{"formula": "hydroxylated α-Al2O3(0001), with 15.3 bridging OH per nm²", "case": "N atom (in a molecule with no bond to the surface; bonded to 2 C and Hf; one of 4 alike) of intact adsorbed Hf(NEt2)4, coverage 0.73 per nm²", "xc": "HSE06 ΔSCF on r²SCAN+rVV10 geometries", "remark": "not checked against measurements", "N 1s BE shift from N bonded to 2 C and Hf in gas-phase TDEAH precursor [eV]": -0.68}
{"formula": "amorphous SiO2 with 4.1 F per nm²", "case": "ligand transfer F* + SiCl3(CH3) → Cl* + SiFCl2(CH3), which hands Cl to a top Si atom (originally bonded to 3 O and 1 F), 1.45 nm² cell", "xc": "r²SCAN+rVV10", "remark": "not checked against measurements; one patch of a glass that a learned potential made; the surface is metastable, as it has a lower form", "binding energy of the reactant on the surface before reaction (negative if bound) [eV]": -0.50, "reaction energy ΔE = E(separated products) − E(separated reactants) [eV]": 0.05, "reaction energy before product desorption, relative to the separated reactants [eV]": -0.20, "desorption energy of the volatile product [eV]": 0.25}
{"formula": "clean AlAs(001)-c(4×4)β", "case": "reaction Ga(C2H5)3(g) → Ga(C2H5)2* + C2H5* (dissociative adsorption) at the two atoms of one dimer (bare As and bare As), the dimer is the middle one of its block, 1.28 nm² cell", "xc": "HSE06-D3(BJ)//r²SCAN+rVV10", "remark": "r2SCAN+rVV10 missed its lab check on barriers", "activation barrier relative to the adsorbed state [eV]": 1.29, "transition-state energy relative to the separated reactants [eV]": 0.27, "overall energy barrier (largest rise from any state to a later one) [eV]": 1.29}
{"formula": "isolated slab with 6 metal-atom layers built from bulk ferroelectric Pca21 Hf0.5Zr0.5O2 in the (100) orientation", "case": "c as polar axis, alternating Hf and Zr planes, 1×2 cell, no passivation, 2 Ga for Hf with 1 O vacancy per cell of 51 Å², dopants in the top cation layer at the face lower in vacuum level before doping", "xc": "r²SCAN+rVV10", "remark": "this method missed its lab check; the doped film is only metastable; the doped film is only metastable with the dopants in the middle", "Ga segregation energy from the middle of the slab, negative values favourable [eV per Ga]": -1.333}
{"formula": "monoclinic hafnium oxide", "sg": "No. 14", "case": "C_O–Sc_Hf, charge +3, on the O site with 3 Hf at 2.04 to 2.14 Å, atom: Sc with 6 O at 2.00 to 2.31 Å and 1 C at 2.39 Å, part of the defect", "xc": "HSE06 ΔSCF on r²SCAN geometries", "remark": "such values missed their lab check, which had only other elements", "Sc 2p core-level binding energy shift relative to substitutional Sc on the Hf site in charge state -1 [eV]": 1.21}
{"formula": "anatase titanium dioxide", "sg": "No. 141", "case": "Cu_Ti defect, spin state with total moment 2 μB for defect charge -1 and 1 μB for defect charge -2", "xc": "HSE06", "remark": "the host also self-traps holes; such energies were too low in their lab check", "vertical PL energy, valence band hole captured by the defect at q = -2 [eV]": 0.54, "E_abs for hole photoemission to the valence band from q = -1 (vertical) [eV]": 2.59}
{"formula": "thermal Ru ALD (precursor: Ru(cymene)(chd), reactant: O2, substrate: Ru(10-11))", "case": "doses: 10 Pa for 2 s then 100 Pa for 10 s, with 5 s purges, chd: 1,3-cyclohexadiene, cymene: p-cymene", "xc": "a mean-field microkinetic model on optB88-vdW//rev-vdW-DF2 (worse than guessing on published processes)", "remark": "this model missed its lab check; the model has no sink for the precursor's carbon, so any that stays limits growth; saturation is unsure, as dense layers rebuild the surface; self-limited growth", "net number of Ru atoms deposited per unit area per cycle at 300 °C [atoms/nm²]": 1.2, "net number of Ru atoms deposited per unit area per cycle at 400 °C [atoms/nm²]": 1.0}
{"formula": "surface step SiH3N(CH3)2* → N(CH3)2* + SiH3* on Si-terminated C54-TiSi2(111) with a preadsorbed I coverage of 5.9 nm⁻²", "case": "simulation cell of 1.36 nm² in the surface plane", "xc": "rev-vdW-DF2", "remark": "this method missed its lab check on clean surfaces' barriers; the layer has a lower arrangement that the search missed; the surface itself rearranges; it binds differently on the clean surface; the clean surface's value is doubtful", "transition-state destabilization relative to the clean surface, both energies referenced to the gas (positive = less stable) [eV]": 0.73}
{"formula": "amorphous InGaZnO_x (In/Ga/Zn molar ratio 1/4/1)", "case": "In atom (bonded to 6 O; 2.81 Å from the defect) at interstitial H (charge +1; as a hydroxyl; nearest metals Ga at 2.4 Å, Zn at 2.5 Å, In at 2.6 Å, In at 2.8 Å and Zn at 3.4 Å)", "xc": "HSE06 on r²SCAN geometries", "remark": "such values missed their lab check, which had only other elements; a learned potential made the glass; the sign means little, as η is near 1", "C_Q(¹¹⁵In) [MHz]": -169}
{"formula": "amorphous InGaZnO_x (In/Ga/Zn molar ratio 1/1/2)", "case": "O atom (bonded to 1 Ga and 3 Zn at 1.82 to 2.07 Å), melt-quench model no. 7, without defects", "xc": "LAK on r²SCAN geometries", "remark": "such values missed their lab check; a learned potential made the glass", "C_Q(¹⁷O) [MHz]": -2.31}
{"formula": "silicon", "sg": "No. 227", "case": "Si-site Se at a full 60° dislocation, Burgers vector 1/2⟨110⟩, line along ⟨110⟩, glide plane (111), core structure: glide set, with a 5/7 ring and its core atoms paired along the line, one defect per 15.4 Å of line", "xc": "dielectric-dependent r²SCAN hybrid on r²SCAN geometries", "remark": "the same calculation in r2SCAN missed its lab check", "defect–dislocation interaction energy at E_F = E_g/2 above the VBM, attraction counted as positive, charge 0 at the core and +1 in bulk [eV]": 1.36}
{"formula": "pristine Ir(111) slab", "case": "band of the rock of CH3 bonded to Pt (mixed with the bend of CH bonded to two C and Pt; 5 modes per cell) at the reacting site after the step Pt(MeCp)Me3 → Pt(MeCp)Me2* + Me*, lateral cell size 1.0 nm²", "xc": "r²SCAN+rVV10", "remark": "such values missed their lab check in r2SCAN+rVV10; other bonds also changed, which the equation doesn't show; the product may have lower forms", "harmonic wave number of the lowest-energy mode in the band [cm^-1]": 771, "position of the band's highest-lying mode in the harmonic approximation [cm^-1]": 833}
{"formula": "monoclinic gallium oxide", "case": "Be_Ga defect, tetrahedrally coordinated Ga site, charge state -1", "xc": "HSE06 (partly with r²SCAN force constants) + T-matrix", "remark": "not checked against measurements; the defect's scattering is probably a little low; a charged defect's resonance can depend on the cell's size; the change in the bonds probably reaches beyond the atoms calculated", "minimum resonant phonon-scattering frequency, sharp or broad, from the phase shifts δ(ω) [THz]": 5.8}
{"formula": "layer of atomic H on the Rh(100) surface", "case": "H coverage of 15.5 atoms/nm²", "xc": "r²SCAN+rVV10 on rescaled rev-vdW-DF2 geometries", "remark": "the same calculation in rev-vdW-DF2 missed its lab check on pure metals", "integral adsorption energy per H atom relative to ½ H2(g), negative if exothermic [eV]": -0.58}
{"formula": "4H-SiC(0001) surface with 1 ML OH (one per outermost Si atom)", "case": "ordered monolayer of the aminosilane C10H17NSi (O-H* + R-SiMe2(NMe2) → O-SiMe2R* + HNMe2, R = phenyl)", "xc": "r²SCAN+rVV10 on rev-vdW-DF2 geometries", "remark": "not checked against measurements; on the hexagonally stacked one of this polytype's two terraces; a small difference, which magnifies errors; at one density or more, the reference surface relaxed to a lower form", "incremental reaction energy per added molecule (2.04 → 2.44 nm⁻², negative if exothermic) [eV]": 2.5}
{"formula": "a Ge dangling bond (backed by two Ge and one Si) near the interface of SiO2 on relaxed Si0.25Ge0.75(001)", "case": "0.5 Å into the Si0.25Ge0.75 from interface 2, total charge 0, reaction: Ge• + HCl → Ge-Cl + H", "xc": "r2SCAN", "remark": "one path at one site in one model; not checked against measurements", "ΔE_IS vs. DB⁰ + HCl(g) [eV]": -0.09, "energy change from the isolated neutral dangling bond and gaseous HCl to the final state [eV]": 1.07, "asymptotic reaction energy (separated reactants to separated products) [eV]": 1.12}
{"formula": "InAl3P4", "sg": "No. 215", "case": "Mo_In defect, alloy with an ordered atomic arrangement", "xc": "r2SCAN", "closest molybdenum–phosphorus distance, charge state +1 [angstrom]": 2.40, "Mo dopant offset from the lattice site at q = +1 [angstrom]": 0.01, "closest molybdenum–phosphorus distance, charge state -1 [angstrom]": 2.38, "Mo dopant offset from the lattice site at q = -1 [angstrom]": 0.01}
{"formula": "reaction Al(CH3)Cl2* → Al(CH3)Cl* + Cl* on Al-terminated D023-ZrAl3(110)", "xc": "RPBE//rev-vdW-DF2", "forward barrier E_a,fwd, referenced to the adsorbed reactant [eV]": 0.12, "transition-state level on the energy profile, with the gas-phase reactant as zero [eV]": -0.99}
{"formula": "NiSi", "sg": "Pnma", "case": "Br trapped at a vacancy of Ni, Br next to 5 Ni and 3 Si, one Si atom moved from its own site to a site of Ni, including the vacancy's formation, Br taken from Br2 gas, removed Ni referred to the pure element", "xc": "PBEsol on rescaled r²SCAN geometries", "remark": "not checked against measurements", "solution energy without ZPE correction [eV]": 5.21, "impurity solution energy after r2SCAN zero-point correction [eV]": 5.23}
{"formula": "antipolar orthorhombic (Pbca) ZrO2 with Mg on 6.25% of the cation sites and compensating vacancies on 3.12% of the O sites", "case": "clamped to the polar phase's (111) plane at -2% biaxial strain, in its own lowest orientation, one quasi-random Zr30Mg2O62 cell", "xc": "r²SCAN+rVV10", "remark": "not checked against measurements", "shortest pseudocubic lattice parameter [angstrom]": 5.025, "intermediate edge length of the pseudocubic cell [angstrom]": 5.086, "longest pseudocubic axis [angstrom]": 5.191}
{"formula": "one Si atom on free-standing monolayer h-BN with a four-atom hole (one B and its three neighbours)", "case": "where it lands", "xc": "r²SCAN+rVV10", "remark": "bonds of the sheet break open", "distance d from the membrane midplane [angstrom]": 1.56, "AIM atomic charge q(Si) [e]": 0.99, "μ_Si (PAW sphere) [μB]": 0.00, "smallest separation between the guest silicon and any boron atom of the host sheet [angstrom]": 1.99, "largest sheet-atom displacement [angstrom]": 0.62, "net spin moment [μB]": 0.00}
{"formula": "pristine Cu(100) slab", "case": "band of the rock of CH3 bonded to N (the 2nd highest in wavenumber of 4 such; one mode per cell) at the reacting site after the step SiMe3(NMe2) → SiMe3* + NMe2*, lateral cell size 1.0 nm²", "xc": "r²SCAN+rVV10", "remark": "such values missed their lab check in r2SCAN+rVV10; the product may have lower forms", "harmonic vibrational wavenumber ν̃ [cm^-1]": 1138, "harmonic frequency of the deuterated isotopologue (D replacing H) [cm^-1]": 919}
{"formula": "Er-doped polar orthorhombic HfO2 (Pca2₁) with Er on 6.25% of cation sites and charge-compensating vacancies on 1.56% of O sites", "case": "+2% biaxial strain relative to the polar phase's (111) plane, lowest-energy orientation for this phase, one Hf30Er2O63 SQS cell", "xc": "r2SCAN", "remark": "not checked against measurements", "relative energy with respect to the ferroelectric Pca2_1 film [meV per formula unit]": 0.0}
{"formula": "h-boron nitride", "case": "Mg_B–O_N, at the measured lattice, charge -1, spin 1/2, about Cs symmetry, nucleus: B with 3 N at 1.48 to 1.51 Å, with the most spin", "xc": "r²SCAN on HSE06 geometries", "remark": "in a test radical the isotropic part was over 25% off the all-electron value", "¹¹B Fermi contact term A_iso [MHz]": 106, "b(¹¹B) (A∥ = a + 2b) [MHz]": 26.9}
{"formula": "a-InGaZnO4 surface at a coverage of 6.9 OH/nm²", "case": "band of the Zn-O stretch of O bonded to two Ga and two Zn (mixed with the Zn-C stretch of CH2 bonded to C and Zn; one mode per cell) at the reacting site after the step O-H* + ZnEt2 → O-ZnEt* + C2H6, lateral cell size 1.2 nm²", "xc": "PBEsol", "remark": "not checked against measurements; one small patch, and a learned potential made the glass; the product may have lower forms", "I_IR per cell (E ⊥ surface) [km/mol]": 2.1}
{"formula": "molybdenum", "sg": "No. 229", "case": "cleavage along a (100) plane doped with Fe at Mo sites, 2.52 Fe atoms/nm² (1 per 4 primitive surface cells), charge-neutral supercell, cleaved between atomic layers 1.58 Å apart", "xc": "r2SCAN", "remark": "not checked against measurements; r2SCAN probably overstates the clean faces' magnetism", "change in the work of rigid separation from the pure host value, per iron atom [eV]": -1.04, "critical cleavage stress σ_c for rigid separation [GPa]": 41.3, "relative change in peak traction with respect to the pure crystal [%]": -3.6}
{"formula": "the aqueous cleavage of the Si-N bond of Si(OH)3-N(CH3)SiH3 (a cluster model of SiCN) by HF with H3O⁺", "case": "3 further explicit waters, etchant at 1 mol/L, its parts already together, associative path", "xc": "LC-ωPBE-D3(BJ)/SMD//B3LYP-D4", "remark": "this method missed its lab check; ωB97M-V's Si-N barriers are far below those from measured etch rates", "ΔG‡ at 25 °C (maximum rise in G from the reactants or any prior minimum) [kJ/mol]": 32.1, "decadic logarithm of the Eyring–Polanyi rate per bond in s⁻¹ at 25 °C with the pre-formed etchant complex at 1 mol dm⁻³": 7.2}
{"formula": "C diffusion along the coincidence interface of Cu(111) with two sheets of graphene", "case": "surface cell ratio 12:13, relative rotation 16.1°, residual graphene strain -1.5% / -1.5%", "xc": "rev-vdW-DF2", "remark": "the same calculation in r2SCAN missed its lab check; an idealized interface", "substitutional C energy relative to the most stable C site there [eV]": 0.71, "relative energy of interstitial C, referenced to the most stable C state there [eV]": 0.00}
{"formula": "(001)-oriented polar orthorhombic Hf0.5Zr0.5O2 (space group Pca2_1) between short-circuited nitrogen-terminated TiN(111) electrodes", "case": "8 cation planes thick, ordered alloy, rock-salt TiN strained to fit the film, abrupt single-domain model, polarization counted from cubic fluorite, with 1 O added for each outermost cation at its top interface, polarized toward the top interface", "xc": "HSE06 band edges on the r²SCAN+rVV10 line-up", "remark": "this method missed its lab check; an electrode reconstructed", "conduction-band offset from the electrode Fermi level (P away from the interface) [eV]": 2.55, "φ_Bn at the interface where P points from the film into the electrode [eV]": 2.68, "φ_Bp at the interface where P points from the electrode into the film [eV]": 3.22, "hole Schottky barrier height with polarization pointing toward the interface [eV]": 3.09}
{"formula": "acetic-acid-assisted wet-etch step in which water cleaves the Si-O bond of Si(OSiH3)2F-OSiH3, a cluster representing SiO2", "case": "with 3 extra explicit water molecules and 1 M etchant, via an associative route", "xc": "ωB97M-V/SMD//B3LYP-D4", "remark": "this method missed its lab check", "free energy of the pre-reaction complex with respect to the isolated reactants at 25 °C [kJ/mol]": 29.7, "G(TS1) − G(separated reactants) for Si–O formation at 25 °C [kJ/mol]": 45.6, "Gibbs free energy of the intermediate (adduct) relative to the separated reactants at 25 °C [kJ/mol]": 38.2, "Gibbs free energy of TS2 (Si–O bond cleavage with 2 H transfers) relative to the separated reactants at 25 °C [kJ/mol]": 64.4, "relative free energy of the product complex (PC) at 25 °C, with the sum of the isolated reactants set to zero [kJ/mol]": 31.2}
{"formula": "reaction Cu(acac)2* + H* → Cu(acac)* + Hacac* on Al-terminated θ-CuAl2(001) precovered with 16.4 H per nm²", "case": "1.83 nm² cell, Hacac: acetylacetone (enol), acac: acetylacetonate", "xc": "harmonic transition-state theory on optB88-vdW//rev-vdW-DF2", "remark": "the same calculation in rev-vdW-DF2 missed its lab check on clean surfaces' barriers; the surface itself rearranges; the layer rearranges into a higher form than its reference, and a lower one may exist; may include a further rebuilding of the surface; only an estimate, as no saddle converged; may be too fast, as any rise to the separated fragments isn't counted; further bonds break past the saddle", "log10 of the forward rate coefficient in s⁻¹ per surface site at 200 °C, for unit coverages of the reactants": -7.5, "log10 of the forward rate coefficient in s⁻¹ per surface site at 300 °C, for unit coverages of the reactants": -3.8, "log10 of the forward rate coefficient in s⁻¹ per surface site at 400 °C, for unit coverages of the reactants": -1.2}
{"formula": "the reaction OH* → H* + O* on Ni-terminated δ-Ni2Si(100) (axes b < a < c) precovered with 13.4 Si per nm²", "case": "1.05 nm² cell", "xc": "rev-vdW-DF2", "remark": "the barrier may be too high, as the path starts above the reactants' lowest state", "transition-state O–H bond length for the bond being broken [angstrom]": 1.24, "magnitude of the imaginary vibrational wavenumber at the saddle point, slab kept rigid [cm^-1]": 1369, "net Bader charge of the adsorbate at the transition state [e]": -1.22, "ΔZPE‡ (forward) [eV]": -0.15}